{"formula": "ScPdZn", "sg": "Cmcm", "case": "r2SCAN structure, axes a < c < b", "xc": "r2SCAN+SOC", "Fermi velocity averaged over the Fermi surface [×10⁵ m/s]": 5.91}
{"formula": "gaseous ZnMe2(PMe3)", "case": "name: dimethyl(trimethylphosphine)zinc", "xc": "ωB97M-V without VV10//ωB97X-D3(BJ)", "remark": "not checked against measurements", "rotationally averaged electronic polarisability in the static limit [Å^3]": 17.9}